Crystal; System; Theory; Length of the shortest bond between central Mn and ligand C [Å]; Maximum Mn–C distance (central atom to ligand) [Å]; Internuclear separation R(Mn–P) [Å]; C–Mn–Cp bond angle [°]; C–Mn–P valence angle [°]; Cyclopentadienyl–manganese–phosphorus angle [°]
gaseous MnCp(CO)(PH3)⁻; doublet, anion of: carbonyl(cyclopentadienyl)(phosphine)manganese; ωB97X-D3(BJ); 1.750; 2.221; 2.130; 138; 87; 134